First-principles data

compound & space group & theory & result & lab value \\
\hline
monoclinic NF$_7$C & P2$_1$/c, monoclinic & HSE06+D3 & theoretical smallest direct gap 9.40 eV; density 1.89 g/cm³; energy above the convex hull of competing phases 0 meV atom⁻¹ & - \\
tetragonal TaBO$_4$ & I4$_1$/amd, tetragonal & r2SCANh & theoretical smallest direct gap 5.02 eV; bandgap calculated with spin–orbit coupling (SOC) 4.98 eV; density 8.06 g/cm³; energy above the convex hull of competing phases -75 meV atom⁻¹ & density 7.86 g/cm³ (behierite) \\
monoclinic Cs$_4$Te$_2$Se$_3$S & Pm, monoclinic & r2SCAN+rVV10 & theoretical smallest direct gap 0.87 eV & - \\
Al4GeC4 & P63mc & HSE06 & theoretical smallest direct gap 1.98 eV & - \\